First-principles data

## (C4H8N10)Cl2·2H2O (space group No. 2)
r2SCAN+rVV10 results
average C vibrational frequency ωav: 938 cm⁻¹
average H vibrational frequency ωav: 1651 cm⁻¹
average O vibrational frequency ωav: 353 cm⁻¹
average N vibrational frequency ωav: 734 cm⁻¹
average Cl vibrational frequency ωav: 134 cm⁻¹

## rhodium(IV) fluoride (space group No. 43)
DFT (r2SCAN) results
average phonon wavenumber: 320 cm⁻¹
equivalent Debye temperature for the first phonon frequency moment: 615 K
widest phononic band gap: 113 cm⁻¹
phonon zero-point energy EZP: 59.6 meV per atom
heat capacity per unit mass at constant volume and 298 K: 0.556 J/g·K

## Cu6GeWS8 (space group P63mc)
DFT (r2SCAN) results
average Cu vibrational frequency ωav: 131 cm⁻¹
average Ge vibrational frequency ωav: 202 cm⁻¹
average W vibrational frequency ωav: 167 cm⁻¹
average S vibrational frequency ωav: 281 cm⁻¹

## Au1 Cr2 Se4 (space group No. 227)
DFT (r2SCAN) results
average Au vibrational frequency ωav: 69 cm⁻¹
average Cr vibrational frequency ωav: 206 cm⁻¹
average Se vibrational frequency ωav: 156 cm⁻¹

## K3YF6 (space group P21/c)
DFT (r2SCAN) results
average K vibrational frequency ωav: 130 cm⁻¹
average Y vibrational frequency ωav: 196 cm⁻¹
average F vibrational frequency ωav: 225 cm⁻¹

## Se3 Si1 Tl2 (space group No. 2)
r2SCAN+rVV10 results
average Tl vibrational frequency ωav: 41 cm⁻¹
average Si vibrational frequency ωav: 361 cm⁻¹
average Se vibrational frequency ωav: 126 cm⁻¹

## As1 Ba1 Mn2 P1 (space group No. 107)
DFT (r2SCAN) results
average Ba vibrational frequency ωav: 73 cm⁻¹
average Mn vibrational frequency ωav: 178 cm⁻¹
average As vibrational frequency ωav: 153 cm⁻¹
average P vibrational frequency ωav: 242 cm⁻¹

## Ca1 Ge1 Ir1 O6 (space group No. 163)
DFT (r2SCAN) results
average Ca vibrational frequency ωav: 200 cm⁻¹
average Ge vibrational frequency ωav: 259 cm⁻¹
average Ir vibrational frequency ωav: 203 cm⁻¹
average O vibrational frequency ωav: 472 cm⁻¹